Compound & Symmetry & System & Theory & Result \\
\hline
MnP-type molybdenum monoarsenide & Pnma & (101) facet & DFT-r2SCAN & WF 4.7 eV \\
Ti$_4$CO & P$\bar{3}$m1 & - & DFT-r2SCAN & mean atomic volume 13 Å3/atom \\